DFT results

Calculations on an isolated pair of neutral Nb and Lu atoms (lowest electronic state found, the interaction energy over the bare nuclei's repulsion) with scalar-relativistic r²SCAN (remark: not checked against measurements) yield a screening function at r = 0.35 Å of 0.0817, a screening function at r = 0.4 Å of 0.0640, a screening function at r = 0.45 Å of 0.0506, a screening function at r = 0.5 Å of 0.0398, a screening function at r = 0.6 Å of 0.0248 and a screening function at r = 0.7 Å of 0.0163. Calculations on the reaction Si-Si + HF → Si-F + H-Si of one molecule with one Si-Si bond in hydrogenated amorphous silicon, with 10% H (modelled as H12Si108) (at one 2.37 Å bond picked as typical, with the attacked Si bonded to 4 Si, and the leaving Si to 4 Si at angles of 90°, 96° and 116° to the bond) with PBE0-D3(BJ) on r²SCAN+rVV10 geometries (remark: a learned potential made the glass) yield a calculated band gap at Γ of the host cell before the molecule is added of 2.33 eV, a calculated supercell band gap at Γ with the unreacted molecule nearby of 2.30 eV and a calculated product-state energy gap of the cell at the Gamma point of 2.33 eV. Calculations on the gas-phase dissociation SnCl3(OSiH3)⁻ → SnCl2(OSiH3) + Cl⁻ with ωB97M-V//ωB97X-D3(BJ) (remark: not checked against measurements) yield a dissociation energy (T = 0 K) of 2.43 eV. Calculations on imidazole adsorbed on amorphous SiO2 with 4.1 Si-CH3 per nm² (molecularly adsorbed at 0.69 per nm²) with HSE06-D3//r²SCAN+rVV10 (remark: not checked against measurements; one small patch, and a learned potential made the glass) yield an adsorption energy (negative if bound) of -0.78 eV. Calculations on hydrogen interstitial at the I1 intrinsic stacking fault on the (0001) plane in ruthenium (Ru) in P63/mmc with r2SCAN (remark: not checked against measurements) yield an E_seg at the most favorable fault site, negative for attraction to the fault of -0.084 eV. Calculations on self-trapped holes (a peroxide at charge +2) in amorphous In-Ga oxide (In:Ga = 2:1) (on atoms within a few Å of an O site at the top of the valence band, originally bonded to Ga at 1.81 Å, In at 2.08 Å, In at 2.14 Å) with DD-PBE0 (remark: a learned potential made the glass; not checked against measurements, and a related check on crystals missed; one site in one model) yield a charge-state transition level (2+/0) under the CBM of 1.47 eV and a charge-state transition level (2+/0) referenced to the VBM of 1.68 eV. With r²SCAN+rVV10, we obtain for TiCl4 adsorbed on Ge(110), with one H on each top Ge atom (coverage 0.74 per nm², intact) (remark: not checked against measurements) an adsorption energy (negative if bound) of -0.35 eV. With HSE06 on r²SCAN geometries, we obtain for an In atom (bonded to 7 O; to 6 O without the defect; 3.57 Å from the defect) at interstitial H (charge -1; as a hydroxyl; nearest metals Ga at 2.4 Å, In at 2.8 Å, In at 3.0 Å, In at 3.1 Å and In at 3.1 Å) in amorphous multicomponent oxide with In, Ga and Zn cations in a mole ratio of 10:1:1 (remark: such values missed their lab check, which had only other elements; a learned potential made the glass; metals trap two of the electrons, and in HSE06 such forms are almost never as stable as charge +1; includes a lasting rearrangement of the glass; the sign means little, as η is near 1) a ¹¹⁵In quadrupolar coupling constant C_Q of 159 MHz. With r2SCAN, we obtain for Pd on Si's site next to interstitial H in diamond cubic Si in Fd-3m (net spin 0 μB at charge +1 and 1 μB at charge 0) (remark: such values missed their lab check) a PL FWHM (0 K, hole capture, initial charge 0) of 0.09 eV. Calculations on a Cd_Si center in 4H-silicon carbide in P63mc (4H, hexagonal silicon site, -2 charge state, electron-phonon scattering neglected, isotropic average) with r²SCAN + T-matrix and Boltzmann transport (remark: this method missed its lab check on dopants that give free carriers; the defect's scattering is probably a little low) yield a threshold defect concentration (10% decrease in lattice thermal conductivity κ_lat, 300 K) of 1.2e+18 cm^-3 and a threshold defect concentration (50% decrease in lattice thermal conductivity κ_lat, 300 K) of 4.6e+19 cm^-3. With scalar-relativistic r²SCAN, we obtain for a single gas-phase pair of neutral Li and Tc atoms (lowest-lying state found, measured from the free-atom dissociation limit) (remark: not checked against measurements) an interaction energy ΔE_int at 0.1 Å of 8805.9 eV, an interaction energy ΔE_int at 0.125 Å of 6073.4 eV, an interaction energy ΔE_int at 0.15 Å of 4393.6 eV, an interaction energy ΔE_int at 0.2 Å of 2567.2 eV, an interaction energy ΔE_int at 0.25 Å of 1667.7 eV and an interaction energy ΔE_int at 0.3 Å of 1142.8 eV. With HSE06 on r²SCAN geometries, we obtain for an O vacancy holding one H (charge 0; as H on metal; the missing O was bonded to 3 Ga; nearest metals Ga at 1.8 Å, Ga at 2.1 Å, Ga at 2.3 Å, Ga at 3.2 Å and Ga at 3.3 Å) in non-crystalline In-Ga oxide of metal composition In:Ga = 1:5 (remark: not checked against measurements; a learned potential made the glass; it may ionize in a larger cell; this form is never the stable one in HSE06) a standard deviation of the full EPR spectrum due to In, Ga and H hyperfine splittings of 309.8 mT, an overall ESR hyperfine broadening from In, Ga and H nuclei (standard deviation σ, single dominant nucleus excluded) of 28.7 mT and an effective fraction of the ~180-atom cell over which the spin is delocalised (participation ratio) of 0.037. Calculations on an O atom (bonded to 1 Al at 1.87 Å and 3 Mo at 2.06 to 2.29 Å; 2.9 Å from the defect's centre; 1.4 Å outside the electrode's outer plane) at interstitial H (1.1 Å outside the electrode's outer plane) in a stack of amorphous Al2O3 sandwiched between Mo(110) electrodes with 6.2 additional O atoms/nm² with LAK ΔSCF on r²SCAN geometries (remark: atoms' shifts narrowly missed their lab check; one small model of the interface; the stack has a lower, rebuilt form) yield an EB(O 1s, with defect) − EB(O 1s, same atom without defect) of -0.06 eV. With HSE06 on r²SCAN geometries, we obtain for an O atom (bonded to 2 In and 1 Ga; 3.38 Å from the defect) at interstitial H (charge -1; as H on metal; nearest metals In at 1.9 Å, In at 1.9 Å, Ga at 2.8 Å, Ga at 2.8 Å and Zn at 3.2 Å) in amorphous InGaZnO4 (remark: such values missed their lab check; a learned potential made the glass; usually not the lowest form at this charge; includes a lasting rearrangement of the glass) a C_Q(¹⁷O) of 4.45 MHz. With r2SCAN, we obtain for the Σ61 (11 1 0)[001] symmetric tilt grain boundary in bcc Mo (remark: may depend on the cell's size) a radius of the largest interstitial hole, to the nearest nucleus of 2.36 angstrom. Calculations on the gas-phase dissociative electron attachment e⁻ + SiOCl(OH) → SiO(OH) + Cl⁻ with B2GP-PLYP-D3(BJ)//ωB97X-D3(BJ) (remark: not checked against measurements) yield a thermochemical threshold at 0 K of 0.92 eV. With a collision-limit estimate on CCSD(T)//PBE0-D3(BJ) with Lindemann falloff, we obtain for the gas-phase reaction SiBr2Cl2 → SiBrCl2 + Br (remark: not checked against measurements) a log10(k_max / s⁻¹) at 300 °C in 100 Pa N2, with k_max an upper bound on the rate constant of -18.0. Calculations on the ligand transfer F* + SiHCl(CH3)2 → Cl* + SiHF(CH3)2, which hands Cl to a top Zr atom (originally bonded to 5 F and 3 O) on fluorinated (-111)-oriented slab of monoclinic ZrO2 with 18.0 × 10¹⁴ fluorine atoms per cm² (lateral cell area of 1.33 nm²) with rev-vdW-DF2//r²SCAN+rVV10 (remark: not checked against measurements; includes a rearrangement after desorption; the ligand ends on another atom; the starting site has a lower form; the surface is metastable, as it has a lower form) yield a product desorption energy of -0.50 eV. With HSE06, we obtain for Cl_i defect in amorphous In-Ga oxide, cation ratio In:Ga = 3:1 (at a site where it rests at charge -1 as a chloride ion, with Cl bonded to In at 2.47 Å, In at 2.64 Å, Ga at 2.69 Å, Fermi level at the conduction band minimum, against ½Cl2) (remark: a learned potential made the glass; not checked against measurements; one site in one model) a charged-state formation energy (q = -1) of 0.47 eV. With r2SCAN, we obtain for an O atom (bonded to 2 In and 1 Ga; 2.91 Å from the defect) at an O vacancy (charge +2; the missing O was bonded to 1 In, 1 Ga and 2 Zn; nearest metals Zn at 2.4 Å, In at 2.4 Å, Zn at 2.6 Å, Ga at 2.8 Å and Ga at 3.6 Å) in amorphous multicomponent oxide with In, Ga and Zn cations in a mole ratio of 1:1:2 (remark: not checked against measurements; a learned potential made the glass; includes a lasting rearrangement of the glass; without the cell's charged background, about 0.2 eV higher per unit of positive charge; with the core hole its sign may differ) an initial-state O 1s core-level binding energy shift relative to the O average in the defect-free film of -0.83 eV and a defect-induced initial-state shift in the O 1s binding energy of the same atom of 0.24 eV. With PBEsol (partly with r²SCAN force constants) + T-matrix and Boltzmann transport, we obtain for a Re_Al center in aluminum nitride (AlN) (isotropic average, with 1e20 neutral defects per cm³) (remark: the same calculation in r2SCAN missed its lab check) a lattice thermal conductivity (LTC) at T = 200 K of 113 W/mK, a lattice thermal conductivity (LTC) at T = 400 K of 76.4 W/mK and a lattice thermal conductivity (LTC) at T = 600 K of 58.0 W/mK. Calculations on near-interface Si dangling bond (back bonds: 2 Si, 1 O) in a HfO2/SiO2/Si(001) stack (0.6 Å into the Si from interface 1, the upper (001) face of Si against SiO2, total charge 0, reaction: Si• + HF → Si-F + H) with HISS + transition-state theory with a kT/h prefactor (remark: one path at one site in one model; the molecule starts bonded to another atom; the released atom ends up bonded, not free; not checked against measurements) yield a log10(k_forward [s⁻¹]), ZPE included, at 125 °C of -10.3 and a log10(k_forward [s⁻¹]), ZPE included, at 400 °C of -0.6. Calculations on YAgSi in P-62m (r2SCAN structure) with PBEsol yield an average carrier speed at the Fermi level of 3.49 ×10⁵ m/s. Calculations on (Mg, Si)-codoped w-AlN with Mg on 16.7% and Si on 16.7% of cation sites ((0001) film, -3% biaxial strain, one Al32Mg8Si8N48 SQS, single-domain) with LDA (remark: not checked against measurements) yield an elastic modulus C11 of 418 GPa, an elastic modulus C12 of 180 GPa, an elastic modulus C13 of 116 GPa, an elastic modulus C33 of 420 GPa and an elastic modulus C44 of 93 GPa. With harmonic transition-state theory on RPBE//rev-vdW-DF2, we obtain for the reaction TiCp(NH)* → TiCpN* + H* on N/Ti-terminated TiN(100) (remark: the barrier may be too low, as DFT didn't follow the whole path) a log₁₀ of the forward rate constant kf (s⁻¹) at 200 °C of 1.0, a log₁₀ of the forward rate constant kf (s⁻¹) at 300 °C of 3.0, a log₁₀ of the forward rate constant kf (s⁻¹) at 400 °C of 4.4 and a log10 of the reverse rate constant in s⁻¹ at 300 °C, per site at unit coverages of 10.8. Calculations on an Ar_i center in diamond (carbon) (ground-state configuration along the migration path) with HSE06 (remark: the same calculation in r2SCAN missed its lab check) yield a defect relaxation volume for q = 0 of 17.6 Å³. Calculations on an Au_i center in 2H-molybdenum disulfide with DD-RSH-CAM (remark: a lower state may be missing; a charge may not be stable; this method missed its lab check on levels) yield a ZPL for capture of a valence-band hole (initial charge state 0) of 1.19 eV, a relaxation energy E_rel (hole capture, initial charge 0) of 0.19 eV, a vertical emission energy for radiative hole capture by the 0 state of 0.99 eV and a PL FWHM (300 K, hole capture, initial charge 0) of 0.24 eV. With LAK on r²SCAN geometries, we obtain for an O atom (bonded to 2 In, 1 Ga and 1 Zn; 2.93 Å from the defect) at an O vacancy holding one H (charge +1; as H on metal; the missing O was bonded to 1 Ga and 3 Zn; nearest metals Zn at 1.7 Å, Zn at 1.9 Å, Zn at 2.1 Å, Ga at 2.7 Å and In at 3.5 Å) in amorphous multicomponent oxide with In, Ga and Zn cations in a mole ratio of 1:2:1 (remark: such values missed their lab check; a learned potential made the glass) a C_Q(¹⁷O) of -2.09 MHz. With ωB97M-V/SMD//B3LYP-D4 with no outer waters, we obtain for [Mn(H2PO4)(H2O)5]+ in water (octahedral, sextet, ligand bound by 1 phosphoryl O, protonated at phosphoryl O ×2; ligand, in any protonation state: phosphate) an E(HOMO) of -9.547 eV, an orbital energy of the possibly diffuse LUMO of 0.407 eV, a ΔG_solv (implicit solvent) of -389.1 kJ/mol and an electric dipole moment with respect to the center of mass of 17.34 D. With r²SCAN-D4//ωB97X-D3(BJ), we obtain for the ionizing collision of an electron with a free SeOF3 molecule producing SeOF2 + F⁺ + 2e (remark: not checked against measurements) a thermochemical threshold at 0 K of 18.68 eV. Calculations on a C atom (in C9H24HfN3; bonded to 3 H and N; one of 3 alike) of the adsorbed product of the step O-H* + Hf(NEtMe)4 → O-Hf(NEtMe)3* + HNEtMe on hydroxylated β-Ga2O3(010), with 5.8 terminal OH and 5.8 bridging OH per nm² (coverage 0.73 per nm²) with PBEsol ΔSCF on r²SCAN+rVV10 geometries (remark: its lab check passed, but had no case like this; the product may have lower forms) yield a C 1s binding energy (referenced to the vacuum level of the adsorbate-free surface, calibrated to one measured line) of 289.75 eV. Calculations on the (C_O–V_O) defect complex in alpha-alumina in R-3c (q = +1, S = 1/2, approximately C1 symmetry) with r²SCAN on HSE06 geometries yield a net unpaired spin on all aluminum atoms combined of 0.08 electrons, a net unpaired spin on all carbon atoms combined of 0.75 electrons and a net unpaired spin on all oxygen atoms combined of 0.17 electrons.